Calculated properties

formula  space group  method  result
YTOS  No. 139  r²SCAN  in-plane (ab) hole effective mass 0.56 m_0
EuYb₂SbBr₃  No. 123  HSE  calculated E_gap 1.0 eV
RbCmW₂O₈  No. 15  r2SCAN shifted to the HSE06 gap  long-wavelength refractive index 2.06; electronic contribution to the dielectric constant 4.24; refractive index n (λ = 589 nm) 2.11; static electronic birefringence 0.050; double refraction for 589 nm light 0.055; Abbe value 33
K₂UZrS₄  No. 10  r²SCAN  (ρλ)_max (worst transport axis) 108 ×10⁻¹⁶ Ω m²
Rb2NpSnSe4  P2/m  HSE  calculated minimum direct band gap 1.04 eV
C₅H₅ON₃  No. 2  r2SCAN+rVV10  conduction-band effective mass at 7° from the a axis 1.2 m_0; electron effective mass at 19° from the b axis 3.9 m_0; electron effective mass at 17° from c* 11 m_0
GdAt₂Cl  No. 12  r2SCAN+rVV10  EFG Vzz (Gd) -4.21 ×10²¹ V/m²; quadrupole asymmetry parameter for gadolinium 0.88; magnitude of the Gd quadrupole coupling constant 129 MHz; highest zero-field quadrupole resonance frequency of the Gd nuclei 72.5 MHz; EFG Vzz (At) -32.7 ×10²¹ V/m²; quadrupole asymmetry parameter for astatine 0.19
La2C  Cmce  r2SCAN+rVV10  (ρλ)_max (worst transport axis) 34.6 ×10⁻¹⁶ Ω m²